Relaxed structures from a DFT study of Ge at the coincidence interface of Ru(0001) with Ta-terminated WC-type TaN(0001)

They can include metastable forms and reference structures, such as a clean host or a free molecule. Learned potentials proposed many of the starting structures, and made any amorphous part.

A periodic cell (GeN39Ru95Ta52), relaxed in r2SCAN with the first 42 atoms held:
187
Lattice="10.8172 0 0 -5.4086 9.368 0 -5.4086 3.1227 23.8692" pbc="T T T"
Ru -0.046 1.542 0.071
Ru 8.016 1.461 0.108
Ru 2.66 1.69 0.108
Ru -1.348 3.868 0.1
Ru 1.404 4 0.096
Ru -2.651 6.147 0.096
Ru -0.004 6.244 0.089
Ru 5.537 6.213 0.108
Ru 2.725 6.268 0.1
Ru -4.056 8.632 0.071
Ru -1.39 8.596 0.1
Ru 1.235 8.585 0.096
Ru 4.089 8.559 0.071
Ru 5.303 1.584 0.248
Ru 6.787 3.802 0.248
Ru 4.124 3.978 0.248
N 0.848 2.87 20.222
N -6.237 6.509 20.219
N -3.352 7.193 20.222
N 2.492 8.669 20.222
N -5.413 9.367 20.196
N -2.526 10.082 20.219
N -7.475 11.509 20.219
N 3.747 3.616 20.254
N -4.156 4.309 20.254
N -1.231 5.017 20.259
N 1.672 5.795 20.259
N -0.453 7.92 20.259
N 0.396 10.807 20.254
Ta 5.404 3.121 21.706
Ta -2.441 3.787 21.707
Ta 0.52 4.522 21.709
Ta 3.342 5.363 21.707
Ta -4.619 5.99 21.709
Ta -1.757 6.651 21.709
Ta 1.225 7.559 21.709
Ta -6.657 8.221 21.673
Ta -3.798 8.862 21.673
Ta -0.914 9.583 21.707
Ta -8.734 10.367 21.709
Ta -5.783 11.017 21.673
Ta -2.886 11.743 21.709
Ru -0.002 4.675 2.22
Ru -1.356 7.026 2.222
Ru 1.358 7.024 2.223
Ru -5.409 9.364 2.237
Ru -2.724 9.404 2.249
Ru -1.379 2.303 2.25
Ru 1.321 2.348 2.262
Ru 6.755 2.296 2.33
Ru 4.02 2.366 2.319
Ru -2.692 4.661 2.268
Ru 2.715 4.7 2.272
Ru 5.449 4.698 2.321
Ru -4.034 7.044 2.259
Ru 4.1 7.019 2.252
Ru 2.713 9.333 2.259
Ru -0.022 9.363 2.269
Ru 0.004 6.238 4.347
Ru 5.402 1.55 4.403
Ru 8.119 1.532 4.382
Ru -0.005 1.554 4.368
Ru 2.687 1.565 4.38
Ru -1.349 3.889 4.369
Ru 1.35 3.902 4.367
Ru 4.06 3.907 4.413
Ru 6.775 3.89 4.406
Ru -2.69 6.244 4.359
Ru 2.716 6.243 4.368
Ru 5.428 6.253 4.38
Ru -4.051 8.591 4.368
Ru -1.356 8.582 4.361
Ru 1.355 8.571 4.37
Ru 4.067 8.571 4.371
Ru -1.358 2.324 6.525
Ru 1.341 2.33 6.54
Ru 4.052 2.331 6.533
Ru 6.77 2.331 6.549
Ru -2.694 4.692 6.517
Ru -0.012 4.662 6.506
Ru 2.711 4.665 6.536
Ru 5.416 4.682 6.535
Ru -4.041 7.034 6.538
Ru -1.344 7.036 6.505
Ru 1.375 7.009 6.514
Ru 4.081 7.013 6.535
Ru 2.72 9.334 6.531
Ru -5.403 9.362 6.533
Ru -2.699 9.374 6.533
Ru 0.019 9.358 6.524
Ru 5.421 1.548 8.639
Ru 8.111 1.5 8.641
Ru -1.391 3.882 8.619
Ru 1.326 3.877 8.621
Ru 6.772 3.91 8.649
Ru 0.012 6.226 8.571
Ru 2.749 6.202 8.63
Ru -2.684 6.281 8.615
Ru 1.394 8.545 8.642
Ru -1.327 8.621 8.622
Ru -0.03 1.546 8.653
Ru 2.685 1.565 8.659
Ru 4.067 3.883 8.677
Ru 5.455 6.242 8.659
Ru -4.044 8.61 8.658
Ru 4.091 8.556 8.658
Ru -0.101 4.699 10.661
Ru 1.388 6.875 10.686
Ru -1.229 7.092 10.672
Ru -1.452 2.344 10.844
Ru 4.055 2.344 10.826
Ru 1.276 2.371 10.814
Ge 6.788 2.375 10.76
Ru 2.685 4.586 10.773
Ru 5.403 4.657 10.845
Ru -2.686 4.815 10.793
Ru 4.132 6.935 10.816
Ru -3.961 7.079 10.806
Ru 0.103 9.345 10.799
Ru -5.408 9.363 10.841
Ru -2.635 9.424 10.819
Ru 2.74 9.18 10.852
Ta 2.507 2.371 13.087
Ta 5.367 3.107 13.086
Ta -2.455 3.802 13.076
Ta 0.529 4.542 13.07
Ta 3.318 5.385 13.074
Ta -4.63 6.01 13.078
Ta -1.774 6.668 13.082
Ta 1.205 7.578 13.08
Ta -6.66 8.223 13.096
Ta -3.802 8.866 13.09
Ta -0.919 9.586 13.089
Ta 2.09 10.35 13.081
Ta -5.781 11.022 13.09
N 3.753 3.621 14.525
N -4.167 4.315 14.528
N -1.245 5.021 14.513
N 1.658 5.807 14.531
N -0.462 7.92 14.536
N 0.385 10.809 14.535
N -2.066 2.151 14.556
N 0.844 2.877 14.557
N 4.568 6.518 14.565
N -3.365 7.2 14.563
N 2.487 8.686 14.555
N -5.421 9.371 14.579
N -2.536 10.079 14.567
Ta 0.415 4.572 15.947
Ta 2.491 2.412 15.958
Ta 5.402 3.126 15.954
Ta -2.5 3.837 15.952
Ta 3.322 5.299 15.954
Ta -4.585 6.002 15.956
Ta -1.677 6.718 15.952
Ta 1.229 7.456 15.953
Ta -6.67 8.175 15.963
Ta -3.759 8.886 15.964
Ta -0.854 9.609 15.959
Ta 2.064 10.335 15.956
Ta -5.828 11.054 15.96
N 0.831 2.894 17.39
N 3.74 3.613 17.393
N -4.164 4.319 17.392
N -1.25 5.041 17.391
N 1.655 5.774 17.392
N -6.248 6.486 17.391
N -3.334 7.197 17.392
N -0.432 7.924 17.393
N 2.477 8.653 17.391
N -5.417 9.371 17.389
N -2.504 10.092 17.392
N 0.401 10.811 17.394
N -7.499 11.531 17.39
Ta 5.402 3.123 18.833
Ta -2.495 3.837 18.828
Ta 0.418 4.569 18.832
Ta 3.324 5.294 18.829
Ta -4.579 5.999 18.827
Ta -1.671 6.716 18.833
Ta 1.233 7.452 18.833
Ta -6.667 8.171 18.815
Ta -3.752 8.883 18.816
Ta -0.848 9.606 18.83
Ta -8.75 10.329 18.827
Ta -5.826 11.051 18.815
Ta -2.915 11.777 18.827

A periodic cell (GeN39Ru95Ta52), relaxed in r2SCAN with the first 42 atoms held:
187
Lattice="10.8172 0 0 -5.4086 9.368 0 -5.4086 3.1227 23.8692" pbc="T T T"
Ru -0.046 1.542 0.071
Ru 8.016 1.461 0.108
Ru 2.66 1.69 0.108
Ru -1.348 3.868 0.1
Ru 1.404 4 0.096
Ru -2.651 6.147 0.096
Ru -0.004 6.244 0.089
Ru 5.537 6.213 0.108
Ru 2.725 6.268 0.1
Ru -4.056 8.632 0.071
Ru -1.39 8.596 0.1
Ru 1.235 8.585 0.096
Ru 4.089 8.559 0.071
Ru 5.303 1.584 0.248
Ru 6.787 3.802 0.248
Ru 4.124 3.978 0.248
N 0.848 2.87 20.222
N -6.237 6.509 20.219
N -3.352 7.193 20.222
N 2.492 8.669 20.222
N -5.413 9.367 20.196
N -2.526 10.082 20.219
N -7.475 11.509 20.219
N 3.747 3.616 20.254
N -4.156 4.309 20.254
N -1.231 5.017 20.259
N 1.672 5.795 20.259
N -0.453 7.92 20.259
N 0.396 10.807 20.254
Ta 5.404 3.121 21.706
Ta -2.441 3.787 21.707
Ta 0.52 4.522 21.709
Ta 3.342 5.363 21.707
Ta -4.619 5.99 21.709
Ta -1.757 6.651 21.709
Ta 1.225 7.559 21.709
Ta -6.657 8.221 21.673
Ta -3.798 8.862 21.673
Ta -0.914 9.583 21.707
Ta -8.734 10.367 21.709
Ta -5.783 11.017 21.673
Ta -2.886 11.743 21.709
Ru -1.368 2.298 2.245
Ru 0.007 4.671 2.229
Ru -1.348 7.024 2.22
Ru 1.369 7.022 2.219
Ru -5.398 9.361 2.241
Ru 1.33 2.342 2.261
Ru 6.766 2.291 2.317
Ru 4.031 2.362 2.321
Ru -2.682 4.658 2.271
Ru 2.725 4.699 2.267
Ru 5.461 4.694 2.321
Ru -4.023 7.04 2.264
Ru 4.112 7.015 2.252
Ru 2.723 9.331 2.262
Ru -2.712 9.399 2.251
Ru -0.012 9.359 2.269
Ru 0.024 6.235 4.34
Ru 0.013 1.544 4.376
Ru 5.422 1.542 4.404
Ru 8.133 1.527 4.38
Ru 2.71 1.553 4.378
Ru -1.329 3.88 4.364
Ru 1.371 3.896 4.359
Ru 4.09 3.901 4.404
Ru 6.792 3.882 4.406
Ru -2.673 6.238 4.367
Ru 2.739 6.238 4.366
Ru 5.451 6.248 4.386
Ru -4.03 8.585 4.377
Ru -1.337 8.582 4.363
Ru 1.375 8.569 4.361
Ru 4.087 8.568 4.377
Ru -1.331 2.304 6.509
Ru 1.373 2.307 6.518
Ru 4.089 2.317 6.543
Ru 6.803 2.324 6.549
Ru -2.677 4.689 6.514
Ru 0.026 4.661 6.502
Ru 2.753 4.667 6.497
Ru 5.454 4.673 6.543
Ru -4.001 7.02 6.55
Ru -1.321 7.029 6.491
Ru 1.41 7.003 6.494
Ru 4.108 7 6.542
Ru 0.046 9.346 6.534
Ru 2.745 9.338 6.544
Ru -5.374 9.355 6.539
Ru -2.665 9.362 6.539
Ru 0.06 6.245 8.548
Ru -1.364 3.856 8.583
Ru 1.406 3.858 8.554
Ru 4.113 3.864 8.648
Ru 2.793 6.183 8.631
Ru 1.424 8.518 8.634
Ru -1.294 8.591 8.643
Ru 0.012 1.537 8.668
Ru 5.464 1.537 8.664
Ru 8.155 1.512 8.67
Ru 2.717 1.557 8.66
Ru 6.821 3.901 8.671
Ru 5.495 6.236 8.666
Ru -2.624 6.265 8.652
Ru 4.121 8.55 8.66
Ru -4.007 8.591 8.665
Ge -0.037 4.629 10.487
Ru 2.779 4.557 10.747
Ru 1.463 6.844 10.726
Ru -1.168 7.08 10.748
Ru -1.408 2.304 10.843
Ru 4.15 2.308 10.817
Ru 1.296 2.371 10.836
Ru 6.778 2.352 10.808
Ru 5.458 4.617 10.8
Ru -2.681 4.751 10.845
Ru 4.177 6.938 10.814
Ru -3.892 7.08 10.832
Ru 2.749 9.214 10.823
Ru -5.376 9.354 10.843
Ru -2.621 9.421 10.807
Ru 0.142 9.358 10.778
Ta 0.411 4.586 13.023
Ta 2.491 2.408 13.077
Ta 5.368 3.122 13.094
Ta -2.519 3.783 13.113
Ta 3.278 5.402 13.064
Ta -4.667 6.007 13.075
Ta -1.84 6.686 13.108
Ta 1.171 7.563 13.089
Ta -6.69 8.229 13.094
Ta -3.82 8.876 13.091
Ta -0.938 9.587 13.071
Ta 2.067 10.368 13.072
Ta -5.794 11.025 13.098
N 0.819 2.903 14.527
N 3.713 3.638 14.527
N -4.197 4.324 14.545
N -1.284 5.043 14.535
N 1.62 5.803 14.513
N -0.498 7.928 14.54
N 0.371 10.816 14.528
N -2.091 2.145 14.569
N 4.54 6.522 14.563
N -3.401 7.208 14.577
N 2.46 8.676 14.559
N -5.438 9.376 14.579
N -2.553 10.097 14.556
Ta 0.39 4.58 15.938
Ta 3.298 5.303 15.95
Ta 2.471 2.422 15.951
Ta 5.378 3.131 15.956
Ta -2.521 3.842 15.964
Ta -4.611 6.008 15.962
Ta -1.7 6.727 15.964
Ta 1.205 7.459 15.954
Ta -6.691 8.179 15.963
Ta -3.778 8.895 15.964
Ta -0.873 9.617 15.954
Ta 2.046 10.334 15.957
Ta -5.847 11.06 15.961
N 0.817 2.901 17.385
N 3.724 3.617 17.391
N -4.18 4.323 17.397
N -1.261 5.044 17.394
N 1.638 5.776 17.388
N -6.265 6.49 17.392
N -3.351 7.203 17.396
N -0.445 7.93 17.395
N 2.463 8.654 17.392
N -5.431 9.375 17.389
N -2.518 10.099 17.39
N 0.387 10.814 17.393
N -7.511 11.532 17.393
Ta 5.395 3.125 18.834
Ta -2.502 3.838 18.831
Ta 0.411 4.57 18.831
Ta 3.316 5.296 18.828
Ta -4.587 6.001 18.829
Ta -1.678 6.718 18.836
Ta 1.226 7.453 18.833
Ta -6.674 8.172 18.816
Ta -3.759 8.886 18.816
Ta -0.855 9.608 18.829
Ta -8.757 10.33 18.827
Ta -5.833 11.053 18.814
Ta -2.922 11.78 18.824

A periodic cell (GeN39Ru95Ta52), relaxed in r2SCAN with the first 42 atoms held:
187
Lattice="10.8172 0 0 -5.4086 9.368 0 -5.4086 3.1227 23.8692" pbc="T T T"
Ru -0.046 1.542 0.071
Ru 8.016 1.461 0.108
Ru 2.66 1.69 0.108
Ru -1.348 3.868 0.1
Ru 1.404 4 0.096
Ru -2.651 6.147 0.096
Ru -0.004 6.244 0.089
Ru 5.537 6.213 0.108
Ru 2.725 6.268 0.1
Ru -4.056 8.632 0.071
Ru -1.39 8.596 0.1
Ru 1.235 8.585 0.096
Ru 4.089 8.559 0.071
Ru 5.303 1.584 0.248
Ru 6.787 3.802 0.248
Ru 4.124 3.978 0.248
N 0.848 2.87 20.222
N -6.237 6.509 20.219
N -3.352 7.193 20.222
N 2.492 8.669 20.222
N -5.413 9.367 20.196
N -2.526 10.082 20.219
N -7.475 11.509 20.219
N 3.747 3.616 20.254
N -4.156 4.309 20.254
N -1.231 5.017 20.259
N 1.672 5.795 20.259
N -0.453 7.92 20.259
N 0.396 10.807 20.254
Ta 5.404 3.121 21.706
Ta -2.441 3.787 21.707
Ta 0.52 4.522 21.709
Ta 3.342 5.363 21.707
Ta -4.619 5.99 21.709
Ta -1.757 6.651 21.709
Ta 1.225 7.559 21.709
Ta -6.657 8.221 21.673
Ta -3.798 8.862 21.673
Ta -0.914 9.583 21.707
Ta -8.734 10.367 21.709
Ta -5.783 11.017 21.673
Ta -2.886 11.743 21.709
Ru -1.382 2.302 2.248
Ru -0.005 4.677 2.221
Ru -1.36 7.028 2.219
Ru 1.353 7.024 2.223
Ru -5.413 9.364 2.24
Ru -2.728 9.406 2.249
Ru 1.317 2.348 2.259
Ru 6.75 2.294 2.318
Ru 4.016 2.366 2.32
Ru -2.697 4.662 2.278
Ru 2.711 4.702 2.271
Ru 5.444 4.699 2.322
Ru -4.039 7.045 2.26
Ru 4.097 7.018 2.253
Ru 2.707 9.334 2.263
Ru -0.026 9.363 2.271
Ru -0.005 6.24 4.348
Ru 5.392 1.549 4.405
Ru 8.111 1.531 4.384
Ru -0.01 1.551 4.37
Ru 2.681 1.566 4.379
Ru -1.353 3.89 4.361
Ru 1.345 3.906 4.362
Ru 4.053 3.911 4.407
Ru 6.767 3.889 4.404
Ru -2.698 6.246 4.365
Ru 2.709 6.245 4.372
Ru 5.42 6.254 4.389
Ru -4.056 8.592 4.372
Ru -1.363 8.588 4.363
Ru 1.347 8.571 4.366
Ru 4.059 8.573 4.377
Ru -1.368 2.31 6.51
Ru 1.334 2.341 6.539
Ru 4.042 2.335 6.541
Ru 6.762 2.326 6.527
Ru -2.711 4.687 6.527
Ru -0.013 4.676 6.499
Ru 2.692 4.669 6.53
Ru 5.402 4.691 6.535
Ru -4.056 7.034 6.523
Ru -1.344 7.042 6.501
Ru 1.356 7 6.514
Ru 4.073 7.007 6.543
Ru 2.708 9.346 6.545
Ru -5.408 9.361 6.538
Ru -2.711 9.38 6.538
Ru 0.007 9.359 6.529
Ru 5.419 1.559 8.649
Ru -1.385 3.853 8.565
Ru 1.291 3.895 8.639
Ru 6.751 3.886 8.617
Ru -0.014 6.236 8.606
Ru 2.737 6.199 8.629
Ru -2.687 6.292 8.621
Ru 1.378 8.532 8.625
Ru -1.347 8.627 8.622
Ru -0.03 1.543 8.653
Ru 8.104 1.513 8.666
Ru 2.669 1.587 8.668
Ru 4.058 3.884 8.658
Ru 5.452 6.24 8.68
Ru -4.054 8.6 8.657
Ru 4.08 8.553 8.659
Ge -2.798 4.811 10.649
Ru -0.262 4.729 10.742
Ru 1.38 6.845 10.703
Ru -1.201 7.205 10.731
Ru 0.113 9.392 10.749
Ru -1.444 2.267 10.823
Ru 4.113 2.333 10.82
Ru 6.732 2.316 10.805
Ru 1.225 2.402 10.828
Ru 2.686 4.579 10.76
Ru 4.11 6.936 10.822
Ru 2.706 9.231 10.803
Ru -5.404 9.381 10.84
Ru -2.675 9.458 10.803
Ru 5.379 4.638 10.885
Ru -3.973 7.099 10.855
Ta 2.521 2.382 13.067
Ta 5.409 3.129 13.103
Ta -2.441 3.782 13.071
Ta 0.522 4.547 13.089
Ta 3.321 5.371 13.077
Ta -4.633 6.012 13.091
Ta -1.748 6.638 13.087
Ta 1.211 7.565 13.08
Ta -6.663 8.231 13.087
Ta -3.799 8.869 13.089
Ta -0.927 9.571 13.064
Ta 2.092 10.38 13.066
Ta -5.781 11.033 13.096
N -2.06 2.165 14.547
N 3.746 3.622 14.531
N -4.167 4.312 14.546
N -1.221 5.02 14.534
N 1.666 5.809 14.536
N -0.462 7.913 14.527
N 0.397 10.81 14.528
N 0.851 2.881 14.559
N 4.577 6.517 14.558
N -3.357 7.194 14.559
N 2.49 8.677 14.557
N -5.415 9.374 14.575
N -2.525 10.079 14.556
Ta -0.849 9.607 15.95
Ta 2.495 2.41 15.954
Ta 5.404 3.123 15.958
Ta -2.494 3.839 15.951
Ta 0.421 4.571 15.957
Ta 3.328 5.299 15.955
Ta -4.579 6.001 15.961
Ta -1.672 6.716 15.956
Ta 1.235 7.456 15.954
Ta -6.666 8.177 15.96
Ta -3.752 8.886 15.96
Ta 2.068 10.332 15.952
Ta -5.823 11.055 15.962
N 0.836 2.892 17.392
N 3.742 3.611 17.393
N -4.159 4.318 17.395
N -1.248 5.04 17.394
N 1.66 5.775 17.395
N -6.245 6.487 17.391
N -3.33 7.198 17.393
N -0.429 7.925 17.393
N 2.481 8.653 17.39
N -5.413 9.37 17.388
N -2.501 10.092 17.389
N 0.404 10.808 17.391
N -7.496 11.532 17.389
Ta 5.404 3.122 18.834
Ta -2.494 3.836 18.83
Ta 0.42 4.569 18.834
Ta 3.326 5.294 18.829
Ta -4.577 5.999 18.827
Ta -1.669 6.716 18.834
Ta 1.235 7.452 18.833
Ta -6.665 8.171 18.814
Ta -3.75 8.883 18.814
Ta -0.846 9.605 18.828
Ta -8.748 10.329 18.825
Ta -5.825 11.051 18.815
Ta -2.913 11.776 18.826

A periodic cell (GeN39Ru95Ta52), relaxed in r2SCAN with the first 42 atoms held:
187
Lattice="10.8172 0 0 -5.4086 9.368 0 -5.4086 3.1227 23.8692" pbc="T T T"
Ru -0.046 1.542 0.071
Ru 8.016 1.461 0.108
Ru 2.66 1.69 0.108
Ru -1.348 3.868 0.1
Ru 1.404 4 0.096
Ru -2.651 6.147 0.096
Ru -0.004 6.244 0.089
Ru 5.537 6.213 0.108
Ru 2.725 6.268 0.1
Ru -4.056 8.632 0.071
Ru -1.39 8.596 0.1
Ru 1.235 8.585 0.096
Ru 4.089 8.559 0.071
Ru 5.303 1.584 0.248
Ru 6.787 3.802 0.248
Ru 4.124 3.978 0.248
N 0.848 2.87 20.222
N -6.237 6.509 20.219
N -3.352 7.193 20.222
N 2.492 8.669 20.222
N -5.413 9.367 20.196
N -2.526 10.082 20.219
N -7.475 11.509 20.219
N 3.747 3.616 20.254
N -4.156 4.309 20.254
N -1.231 5.017 20.259
N 1.672 5.795 20.259
N -0.453 7.92 20.259
N 0.396 10.807 20.254
Ta 5.404 3.121 21.706
Ta -2.441 3.787 21.707
Ta 0.52 4.522 21.709
Ta 3.342 5.363 21.707
Ta -4.619 5.99 21.709
Ta -1.757 6.651 21.709
Ta 1.225 7.559 21.709
Ta -6.657 8.221 21.673
Ta -3.798 8.862 21.673
Ta -0.914 9.583 21.707
Ta -8.734 10.367 21.709
Ta -5.783 11.017 21.673
Ta -2.886 11.743 21.709
Ru -0.007 4.678 2.221
Ru -1.363 7.028 2.221
Ru 1.352 7.024 2.228
Ru -5.419 9.366 2.243
Ru -2.728 9.407 2.248
Ru -1.384 2.306 2.261
Ru 6.748 2.299 2.317
Ru 1.317 2.351 2.258
Ru 4.016 2.368 2.322
Ru -2.697 4.664 2.273
Ru 2.709 4.702 2.268
Ru 5.446 4.7 2.319
Ru -4.043 7.046 2.269
Ru 4.096 7.023 2.253
Ru 2.711 9.335 2.261
Ru -0.031 9.366 2.266
Ru -0.006 6.245 4.343
Ru 8.106 1.544 4.372
Ru -0.015 1.564 4.363
Ru 2.681 1.57 4.387
Ru 5.39 1.558 4.41
Ru -1.36 3.892 4.364
Ru 1.34 3.906 4.361
Ru 4.054 3.911 4.414
Ru 6.761 3.894 4.411
Ru -2.707 6.249 4.364
Ru 2.702 6.246 4.359
Ru 5.422 6.255 4.38
Ru -4.056 8.594 4.364
Ru -1.366 8.592 4.363
Ru 1.337 8.574 4.352
Ru 4.058 8.579 4.389
Ru -1.377 2.33 6.536
Ru 1.33 2.34 6.538
Ru 6.762 2.339 6.549
Ru -2.719 4.696 6.524
Ru -0.024 4.672 6.497
Ru 2.686 4.674 6.527
Ru -4.057 7.039 6.543
Ru -1.359 7.043 6.502
Ru 1.356 7.01 6.504
Ru 4.064 7.021 6.5
Ru -5.414 9.368 6.494
Ru -2.712 9.378 6.538
Ru 0.002 9.367 6.525
Ru 2.705 9.364 6.494
Ru 4.044 2.336 6.55
Ru 5.402 4.694 6.553
Ru -1.406 3.889 8.615
Ru 1.301 3.882 8.623
Ru -0.008 6.237 8.569
Ru 2.717 6.207 8.623
Ru -2.706 6.285 8.626
Ru 1.372 8.543 8.616
Ru -1.338 8.625 8.623
Ru 8.112 1.529 8.675
Ru -0.036 1.566 8.656
Ru 2.674 1.576 8.672
Ru 5.413 1.556 8.664
Ru 4.044 3.89 8.667
Ru 6.745 3.907 8.668
Ru 5.436 6.26 8.693
Ru -4.048 8.607 8.664
Ge 4.09 8.552 8.725
Ru -0.131 4.716 10.672
Ru 1.356 6.878 10.676
Ru -1.259 7.099 10.675
Ru 4.094 2.341 10.82
Ru -1.435 2.351 10.817
Ru 1.245 2.382 10.817
Ru 6.729 2.366 10.817
Ru 2.651 4.586 10.765
Ru 5.39 4.619 10.811
Ru -2.764 4.754 10.774
Ru -3.966 7.088 10.826
Ru -2.656 9.425 10.815
Ru 0.092 9.364 10.761
Ru 4.074 6.881 10.945
Ru 2.721 9.229 10.866
Ru -5.402 9.375 10.916
Ta 2.522 2.37 13.074
Ta 5.415 3.12 13.095
Ta -2.428 3.788 13.075
Ta 0.531 4.532 13.076
Ta 3.349 5.351 13.082
Ta -4.617 5.996 13.084
Ta -1.759 6.641 13.079
Ta 1.217 7.561 13.078
Ta -6.644 8.237 13.093
Ta -3.792 8.868 13.094
Ta -0.904 9.573 13.072
Ta 2.085 10.355 13.068
Ta -5.772 11.023 13.095
N 3.755 3.613 14.537
N -4.152 4.307 14.536
N -1.223 5.019 14.528
N 1.674 5.799 14.528
N -0.45 7.912 14.528
N 0.398 10.804 14.534
N -2.059 2.14 14.559
N 0.857 2.87 14.56
N 4.582 6.509 14.569
N -3.354 7.191 14.559
N 2.494 8.666 14.561
N -5.406 9.369 14.584
N -2.52 10.077 14.562
Ta 2.5 2.406 15.957
Ta 5.409 3.119 15.957
Ta -2.49 3.832 15.954
Ta 0.425 4.566 15.951
Ta 3.333 5.292 15.956
Ta -4.575 5.997 15.958
Ta -1.666 6.713 15.952
Ta 1.24 7.45 15.951
Ta -6.66 8.169 15.965
Ta -3.747 8.881 15.963
Ta -0.845 9.603 15.953
Ta 2.073 10.326 15.955
Ta -5.82 11.049 15.962
N 0.838 2.89 17.392
N 3.746 3.608 17.394
N -4.157 4.315 17.394
N -1.243 5.038 17.392
N 1.663 5.771 17.393
N -6.241 6.482 17.393
N -3.326 7.194 17.393
N -0.425 7.921 17.393
N 2.483 8.648 17.392
N -5.41 9.367 17.39
N -2.497 10.089 17.391
N 0.407 10.806 17.393
N -7.492 11.527 17.391
Ta 5.406 3.12 18.834
Ta -2.492 3.834 18.829
Ta 0.422 4.567 18.833
Ta 3.328 5.293 18.829
Ta -4.575 5.997 18.827
Ta -1.667 6.714 18.833
Ta 1.237 7.45 18.833
Ta -6.663 8.169 18.815
Ta -3.748 8.881 18.815
Ta -0.844 9.604 18.829
Ta -8.747 10.327 18.826
Ta -5.823 11.049 18.815
Ta -2.911 11.775 18.827
